Computed values

According to LDA, the point defect Au_Cu in Mg2Cu3Ag (R-3m) (Au doping level: 16.7%) (remark: doubtful: the k-mesh, or the interpolation on it, may be too coarse) has a density of states N(E) averaged over approximately EF ± 0.4 eV of 0.363 states/eV per atom.
At the PBE level, the PNbS4(1 0 0) surface (I-4) (5.6 Å thin film) (remark: doubtful: the cells may differ in a second way, such as a distortion that only some of them made, so their differences needn't come from the stated change) shows a CBM depth below vacuum of 4.7 eV.
According to PBE, Sb substituting for Mo (next to 6 S) in Mo3CrS4Se4 (P3m1) (1 in 9) (remark: doubtful: it includes the strain energy of another functional's geometry) has a substitutional energy of 5.0 eV.
At the PBE+D3 level, ordered Ga0.5Al0.5Bi (P3m1) (remark: doubtful) shows a density of states N(E) averaged over approximately EF ± 0.2 eV of 0.036 states/eV per atom.